First-principles data

Calculations on a GaN channel with an a-Be2In2O5 dielectric with dielectric-dependent PBE0 (remark: a learned potential made the glass) yield a theoretical Eg of the dielectric of 3.913 eV. Calculations on a GaN channel with an a-Ge0.9Ta0.1O2.05 dielectric with dielectric-dependent PBE0 (remark: a learned potential made the glass) yield a theoretical Eg of the dielectric of 6.635 eV. With dielectric-dependent PBE0, we obtain for amorphous Y0.7La0.3O1.5 on 4H-SiC (remark: a learned potential made the glass) a theoretical Eg of the dielectric of 5.427 eV. With dielectric-dependent PBE0, we obtain for a Si channel with an a-Ba2Ta2O7 dielectric (remark: a learned potential made the glass; this method failed its lab check) a theoretical Eg of the dielectric of 6.216 eV. Calculations on a SiGe channel with an a-La2Si2O7 dielectric with dielectric-dependent PBE0 (remark: a learned potential made the glass; this method failed its lab check) yield a theoretical Eg of the dielectric of 6.754 eV. With dielectric-dependent PBE0, we obtain for a single-layer MoS2 channel with an a-Nd0.6Ca0.4O1.3 dielectric (remark: a learned potential made the glass; this method failed its lab check; 4f levels left out) a theoretical Eg of the dielectric of 4.895 eV. With dielectric-dependent PBE0, we obtain for a Si channel with an a-Al0.5B0.5O0.33N0.78 dielectric (remark: a learned potential made the glass; this method failed its lab check) a theoretical Eg of the dielectric of 5.270 eV. With dielectric-dependent PBE0, we obtain for amorphous Sc0.6Ti0.4O1.7 on Si (remark: a learned potential made the glass; this method failed its lab check) a theoretical Eg of the dielectric of 5.233 eV. Calculations on a Si channel with an a-Hf0.7Ta0.3O2.15 dielectric with dielectric-dependent PBE0 (remark: a learned potential made the glass; this method failed its lab check) yield a theoretical Eg of the dielectric of 5.758 eV. Calculations on an InGaAs2 channel with an a-Ti0.6Zr0.4O2 dielectric with dielectric-dependent PBE0 (remark: a learned potential made the glass; this method failed its lab check) yield a theoretical Eg of the dielectric of 4.968 eV. Calculations on a Si channel with an a-BeTiO3 dielectric with dielectric-dependent PBE0 (remark: a learned potential made the glass; this method failed its lab check) yield a theoretical Eg of the dielectric of 5.203 eV. Calculations on a 4H-SiC channel with an a-Si0.9B0.1O0.78N0.78 dielectric with dielectric-dependent PBE0 (remark: a learned potential made the glass) yield a theoretical Eg of the dielectric of 5.994 eV. With dielectric-dependent PBE0, we obtain for amorphous B0.7Ca0.3O1.35 on GaN (remark: a learned potential made the glass) a theoretical Eg of the dielectric of 8.289 eV. Calculations on a Ge7Sn channel with an a-TiO2 dielectric with dielectric-dependent PBE0 (remark: a learned potential made the glass; this method failed its lab check) yield a theoretical Eg of the dielectric of 4.660 eV. With dielectric-dependent PBE0, we obtain for a 4H-SiC channel with an a-Si0.9Zn0.1O1.9 dielectric (remark: a learned potential made the glass) a theoretical Eg of the dielectric of 8.901 eV. Calculations on a GaN channel with an a-La0.9Sc0.1O1.5 dielectric with dielectric-dependent PBE0 (remark: a learned potential made the glass) yield a theoretical Eg of the dielectric of 4.991 eV. Calculations on a GaN channel with an a-Y0.8Sr0.2O1.02N0.25 dielectric with dielectric-dependent PBE0 (remark: a learned potential made the glass) yield a theoretical Eg of the dielectric of 3.598 eV. With dielectric-dependent PBE0, we obtain for a SiGe channel with an a-MgO0.86N0.1 dielectric (remark: a learned potential made the glass; this method failed its lab check) a theoretical Eg of the dielectric of 4.185 eV. With dielectric-dependent PBE0, we obtain for a GaN channel with an a-Al0.7Lu0.3O0.91N0.39 dielectric (remark: a learned potential made the glass) a theoretical Eg of the dielectric of 4.924 eV. Calculations on a Si3Ge channel with an a-Mg0.9Sm0.1O1.05 dielectric with dielectric-dependent PBE0 (remark: a learned potential made the glass; this method failed its lab check; 4f levels left out) yield a theoretical Eg of the dielectric of 5.650 eV. With dielectric-dependent PBE0, we obtain for a 4H-SiC channel with an a-Al0.6B0.4O1.09N0.27 dielectric (remark: a learned potential made the glass) a theoretical Eg of the dielectric of 7.019 eV. With dielectric-dependent PBE0, we obtain for a Ge7Sn channel with an a-P0.9Ti0.1O2.45 dielectric (remark: a learned potential made the glass; this method failed its lab check) a theoretical Eg of the dielectric of 7.476 eV. Calculations on a GaN channel with an a-Ga0.9Lu0.1O1.09N0.27 dielectric with dielectric-dependent PBE0 (remark: a learned potential made the glass) yield a theoretical Eg of the dielectric of 3.997 eV. Calculations on a GaN channel with an a-Sc0.7Si0.3O1.65 dielectric with dielectric-dependent PBE0 (remark: a learned potential made the glass) yield a theoretical Eg of the dielectric of 6.839 eV.